Calculated properties

GGA-PBE run on La3Ir5Si in P-3m1 finished: crystallographic density D_x = 13.64 g/cm3, energy of cohesion = 6.77 eV/atom, D(E_F) = 0.73 per eV per atom
r²SCAN run on LaRhSn in Pnma finished: crystallographic density D_x = 8.58 g/cm3, energy of cohesion = 5.14 eV/atom, D(E_F) = 0.286 per eV per atom
GGA-PBE run on RhNbO4 in I41md finished: enthalpy of formation = -1.83 eV/atom
r²SCAN+U run on Cr3WO8 in Immm finished: atomic volume = 10.2 Å3/atom
GGA-PBE run on Na3NbTe4 in P-43m finished: net spin moment = 0.00 μB/atom
r²SCAN+rVV10 run on Zr2MoO6 in P-1 finished: average potential for lithium uptake down to 0.05 V = 1.17 V, specific capacity Q for Li at potentials ≥ 0.05 V = 430 mAh/g, relative volume change upon reaction with lithium down to 0.05 V = 46 %
r²SCAN run on Cr2O5 in C2/c finished: atomic volume = 12.4 Å3/atom
GGA-PBE run on CsCl-type IrAl finished: B_0 = 231 GPa